First-principles data

Task: estimate the DFT-r2SCAN result for CuZn2Au6 [No. 2] (remark: doubtful: the cell and its end members may not have kept one structure).
Answer: ΔE_mix vs. C2/m Au2Cu and C2/m Au2Zn -8.486 meV/atom

Task: estimate the DFT-PBEsol result for Na5PS [No. 123].
Answer: volume per atom 22 Å³/atom

Task: estimate the DFT-r2SCAN result for ZrNb2C2 [R-3m].
Answer: density of states within about 0.2 eV of the Fermi energy 0.255 states/eV per atom, direction-averaged Drude plasma frequency 3.633 eV, ħω_p,ab 3.754 eV, bare c-axis plasma frequency ωp,c 3.378 eV, ρ0λ averaged over transport directions 21.83 10⁻¹⁶ Ω m² and basal-plane ρλ 20.71 10⁻¹⁶ Ω m²

Task: estimate the DFT-r2SCAN result for Ru7Ta [No. 187].
Answer: volume per atom 14 Å³/atom

Task: estimate the DFT-PBEsol result for TaMo3 [Fm-3m].
Answer: E_form -0.1 eV atom⁻¹

Q: What does DFT-r2SCAN give for ordered Ga0.25In0.75As [No. 10]?
A: The average bond length from In to its 6 closest atoms is 2.845 Å.

Q: What does DFT-PBEsol give for AlAgCl3Br [No. 1] (lattice parameters set to AgGaCl3Br values)?
A: The low-frequency dielectric constant is 5.

Q: What does DFT-r2SCAN give for ordered Cs0.75Rb0.25CN [No. 42]?
A: The volume per atom is 30 Å³/atom.

Task: estimate the BLYP result for FeMnF6 [No. 148] (remark: not the ground state).
Answer: magnetic moment per atom 1.1 μ_B/atom

Task: estimate the HISS+SOC result for TlSe-type In0.5Ga0.5Te (P = 1 GPa).
Answer: volume per atom 30 Å³/atom

Q: What does G0W0+BSE give for NBrCl [P-1] (+2.4% biaxial strain in the (100) plane, other dimensions held)?
A: The electron–hole binding energy of the lowest direct excitonic state is 1.898 eV, the spectral position of the lowest-energy bright exciton is 4.168 eV and the n(589 nm) with excitonic effects is 1.923.

Task: estimate the rigid-ion Morse (force field) result for ordered Si0.75Ge0.25O2 [No. 47].
Answer: volume per atom 9 Å³/atom